Calculated properties

initially bare Cu(111), then modified (added Cl: 1.5 per nm²), recoil ejection of CuCl from the surface, kick along the outward normal to the group CuCl as a whole with ligands that it shared with its neighbours, which has 9 Cu-Cu and 2 Cl-Cu bonds to the surface and whose Cu lies 1.84 Å below the highest atom, 0.66 nm² cell at 0 K, one trajectory after a recoil of 4.85 eV
functional: r²SCAN molecular dynamics
upward displacement of the CuCl after 16.97 fs: 0.510 Å
upward displacement of the CuCl after 35.24 fs: 1.01 Å
upward displacement of the CuCl after 57.7 fs: 1.56 Å
upward displacement of the CuCl after 81.33 fs: 2.04 Å
upward displacement of the CuCl after 110.09 fs: 2.53 Å
upward displacement of the CuCl after 150.28 fs: 3.05 Å